Simulation summary

HSE06 on r2SCAN geometries gives an O atom (bonded to 1 In, 1 Ga and 1 Zn at 1.80 to 2.06 Å) in amorphous InGaZnO₄ generated with a cooling rate of 3 K/ps (defect-free, melt-quenched sample 2) (remark: such values missed their lab check; a learned potential made the glass) a ¹⁷O NMR quadrupolar coupling parameter C_Q of 4.25 MHz.